Calculated properties

tetragonal MoSi2 [I4/mmm], cleavage along a (001) plane decorated with O interstitials, C11b, O areal density 2.44 atoms/nm², i.e. 1 per 4 primitive cells of the cleavage plane, no net charge, cleavage between layers separated by 1.33 Å, symmetric Si termination by PBEsol on rescaled r²SCAN geometries (remark: not checked against measurements) => change in the rigid work of separation per O atom (from the pure crystal's) -2.21 eV, peak traction (in rigid separation, estimated at r2SCAN's peak opening) 30.4 GPa, relative change in the peak traction (from the pure crystal's, estimated at r2SCAN's peak opening) -15.1 %